Simulation summary

BiInSb2S6 [R3m]
functional: rVV10
hole effective mass (harmonic mean over directions): 0.827 m₀

K2CsF3 [#164]
functional: N12
remark: doubtful
hole effective mass (harmonic mean over directions): 4.786 m₀

Be2STe [#122]
functional: PBEsol+D3(BJ)+SOC
hole effective mass (harmonic mean over directions): 0.477 m₀

In5Br3I2 [#12]
functional: DFT-LDA
hole effective mass (harmonic mean over directions): 0.240 m₀

CdAu2GeSe2S2 [#1]
functional: GGA-PBEsol
hole effective mass (harmonic mean over directions): 0.482 m₀
Hill shear modulus: 12.38 GPa
modulus of elasticity (Hill average): 32.04 GPa
ν_VRH: 0.294
polycrystalline P-wave velocity: 2.458 km/s

SrCdWMoO8 [I-4]
functional: GGA-PBEsol
remark: doubtful
hole effective mass (harmonic mean over directions): 2.353 m₀

PbSnGe2Si8 [#1]
functional: LAK
hole effective mass (harmonic mean over directions): 0.175 m₀

Pb2BaI6 [#166]
functional: r2SCAN meta-GGA
hole effective mass (harmonic mean over directions): 2.003 m₀

Li3ClIBr [#9]
functional: r²SCAN+SOC
remark: doubtful
hole effective mass (harmonic mean over directions): 2.109 m₀

Al2Mg3Se6 [#146]
functional: GGA-PBEsol
hole effective mass (harmonic mean over directions): 1.391 m₀
Hill shear modulus: 14.77 GPa
modulus of elasticity (Hill average): 38.59 GPa
elastic stiffness c11: 49.48 GPa
elastic stiffness c12: 21.96 GPa
elastic stiffness c13: 22.90 GPa

GaIrTiMg [#216]
functional: DFT-LDA
hole effective mass (harmonic mean over directions): 0.694 m₀
Hill shear modulus: 63.07 GPa
modulus of elasticity (Hill average): 168.6 GPa
elastic stiffness c11: 202.1 GPa
elastic stiffness c12: 157.2 GPa

BiZnCsF6 [#149]
functional: r²SCAN+SOC
remark: doubtful
hole effective mass (harmonic mean over directions): 5.993 m₀

CdMn2TiO6 [R3]
functional: GGA-PBEsol
hole effective mass (harmonic mean over directions): 0.609 m₀
Hill shear modulus: 59.90 GPa
modulus of elasticity (Hill average): 161.4 GPa
elastic stiffness c11: 307.5 GPa
elastic stiffness c12: 163.8 GPa
elastic stiffness c13: 119.6 GPa

TlRb3CsBr5 [#1]
functional: GGA-PBEsol
remark: doubtful
hole effective mass (harmonic mean over directions): 1.287 m₀

AgSr2As [#166]
functional: TM
hole effective mass (harmonic mean over directions): 0.299 m₀

Al3ScO6 [#187]
functional: GGA-PBEsol
hole effective mass (harmonic mean over directions): 0.823 m₀
Hill shear modulus: 61.68 GPa
modulus of elasticity (Hill average): 167.7 GPa
elastic stiffness c11: 299.3 GPa
elastic stiffness c12: 246.5 GPa

Cs2TeO4 (cesium tellurate) [#139]
functional: LAK
hole effective mass (harmonic mean over directions): 1.710 m₀

Al6Os2FeTi2Hf [#44]
functional: LAK
remark: doubtful
hole effective mass (harmonic mean over directions): 0.653 m₀

Al5Ga2As2Sb5 [#160]
functional: GGA-PBEsol
remark: doubtful: the gap is so narrow that the bands may be inverted
hole effective mass (harmonic mean over directions): 0.122 m₀

ZnCd2CaTe4 [#160]
functional: SG4
hole effective mass (harmonic mean over directions): 0.395 m₀

SnBa2S4 [#40]
functional: HISS
hole effective mass (harmonic mean over directions): 0.799 m₀

GaKSiSeS3 [#1]
functional: mBJ
remark: doubtful
hole effective mass (harmonic mean over directions): 3.443 m₀

GaPbTlBr6 [#143]
functional: r2SCAN meta-GGA
remark: doubtful
hole effective mass (harmonic mean over directions): 1.624 m₀

SrAsH [R3m]
functional: PBEsol+D3
hole effective mass (harmonic mean over directions): 0.219 m₀
Hill shear modulus: 24.24 GPa
modulus of elasticity (Hill average): 60.58 GPa
elastic stiffness c11: 73.47 GPa
elastic stiffness c12: 25.25 GPa

ScGe2SbS5 [#8]
functional: r2SCAN meta-GGA
hole effective mass (harmonic mean over directions): 0.277 m₀

LiK2As [#160]
functional: DFT-LDA
hole effective mass (harmonic mean over directions): 0.359 m₀

YCuSeTe [R-3m]
functional: GGA-PBEsol
hole effective mass (harmonic mean over directions): 0.269 m₀

NaRbO [#216]
functional: GGA-PBEsol
remark: doubtful
hole effective mass (harmonic mean over directions): 3.262 m₀

ZnAg2SiSe2S2 [#5]
functional: DFT-LDA
hole effective mass (harmonic mean over directions): 0.805 m₀
energy of mixing ΔE_mix (reference states: Ag2ZnSiSe4 and Ag2ZnSiS4, both in space group I-4): 5.429 meV/atom

PbSnAlLiO6 [#146]
functional: r2SCAN meta-GGA
hole effective mass (harmonic mean over directions): 2.145 m₀
highest Gamma-point phonon wavenumber of the calculated cell: 664.5 cm⁻¹
energy of mixing ΔE_mix (reference states: LiAlPb2O6 and LiAlSn2O6, both in space group R3): -2.765 meV/atom

CsLaIn2I6 [R3]
functional: LDA (VWN)
hole effective mass (harmonic mean over directions): 0.679 m₀

Hg2Zn2SSe2Te [#25]
functional: r²SCAN+D3(BJ)-ATM
remark: doubtful
hole effective mass (harmonic mean over directions): 0.108 m₀